DFT results

La3NiAu3 [Imm2, no. 44] by DFT-r2SCAN => 450 nm reflectance 52 %, 550 nm reflectance 52 %, 633 nm reflectance 57 %, 650 nm reflectance 58 %
SrCaIr2N2 [P-4m2] by DFT-r2SCAN => 450 nm reflectance 48 %, 550 nm reflectance 34 %, 633 nm reflectance 60 %, 650 nm reflectance 61 %
Ta2WB2 [P4/mbm, no. 127] by DFT-r2SCAN => 450 nm reflectance 49 %, 550 nm reflectance 52 %, 633 nm reflectance 56 %, 650 nm reflectance 56 %
ScPd6As [P4/mmm, no. 123] by DFT-r2SCAN => 450 nm reflectance 60 %, 550 nm reflectance 59 %, 633 nm reflectance 57 %, 650 nm reflectance 56 %
LaZn2Sn2 [I4/mmm] by DFT-r2SCAN => 450 nm reflectance 58 %, 550 nm reflectance 57 %, 633 nm reflectance 56 %, 650 nm reflectance 57 %
SmRuGe [Pnma, no. 62] by DFT-r2SCAN => 450 nm reflectance 48 %, 550 nm reflectance 43 %, 633 nm reflectance 49 %, 650 nm reflectance 51 %
ScZn2In [Cmcm] by DFT-r2SCAN => 450 nm reflectance 56 %, 550 nm reflectance 62 %, 633 nm reflectance 60 %, 650 nm reflectance 60 %
ZnZr2Se4 [Fd-3m, no. 227] by DFT-r2SCAN => 450 nm reflectance 26 %, 550 nm reflectance 28 %, 633 nm reflectance 16 %, 650 nm reflectance 14 %
Mg2IrCu [P4/mmm, no. 123] by DFT-r2SCAN => 450 nm reflectance 59 %, 550 nm reflectance 61 %, 633 nm reflectance 65 %, 650 nm reflectance 66 %
Y2In9Sn [P4/mmm, no. 123] by DFT-r2SCAN => 450 nm reflectance 73 %, 550 nm reflectance 80 %, 633 nm reflectance 80 %, 650 nm reflectance 80 %
Sc4Pd3Pt [R-3m, no. 166] by DFT-r2SCAN => 450 nm reflectance 20 %, 550 nm reflectance 41 %, 633 nm reflectance 61 %, 650 nm reflectance 64 %
Ag3In [C2/m] by DFT-r2SCAN => 450 nm reflectance 73 %, 550 nm reflectance 75 %, 633 nm reflectance 76 %, 650 nm reflectance 76 %